DFT results

crystal; symmetry; theory; resistivity ρ at 300 K [uOhm cm]
NbW2Si6; C222; r²SCAN; 35.8
Nb₂WMoC₄; P3m1; GGA-PBEsol; 27.8